DFT results

compound & system & theory & remark & nearest-neighbor Li–C distance [Å] & interatomic distance r_Li–C (2nd nearest C) [Å] & d(Li–C) for the 3rd–4th nearest C atoms [Å] \\
\hline
zinc-blende carborundum & Li-on-Si substitution, q = -1, 2 unpaired spins & GGA-PBEsol & rough, as its electronic state depends on the k-points & 1.99 & 2.00 & 2.12 \\